First-principles data

According to r²SCAN+rVV10, C12H16K2MgN12O16 [C2/m] has a distance to the next valence band of 0.03 eV.

According to r2SCAN meta-GGA, CrIn2Ni9 [No. 123] has a colour CIELAB (L*) of 86, a colour CIELAB (a*) of 1, a colour CIELAB (b*) of 6 and a colour CIELAB (C*) of 6.

At the r²SCAN+SOC level, AgCe2Na3Se6 [No. 12] shows a r2SCAN gap with the coupling of 0.70 eV.

At the r²SCAN+U level, Li3Mn2Cl8 [C2/m] shows an electrons per atom (filled shells, Mn 3d) of 5.1, a band centre from the Fermi level (filled shells, Mn 3d) of -3.64 eV, an electrons per atom (filled shells, Cl 3p) of 5.6 and a band centre from the Fermi level (filled shells, Cl 3p) of -2.44 eV.

At the r²SCAN+rVV10 level, CoO8Pt3 [No. 166] shows a cohesive energy with spin-orbit coupling of 4.42 eV/atom.

According to r²SCAN+rVV10, BaCeNa2Se4 [No. 10] has an electrons per atom (filled shells, Ba 5p) of 6.0, a band centre from the valence band top (filled shells, Ba 5p) of -11.80 eV, an electrons per atom (filled shells, Ce 5d) of 2.1, an electrons per atom (filled shells, Ce 4f) of 1.0, a band centre from the valence band top (filled shells, Ce 4f) of -0.72 eV and an electrons per atom (filled shells, Se 4p) of 4.9.

At the r2SCAN meta-GGA level, CaPt5Sc4 [No. 123] shows a formation energy of -1.3 eV per atom.

At the r2SCAN meta-GGA level, KNpF8 [P4/nmm] shows a formation energy of -2.9 eV per atom.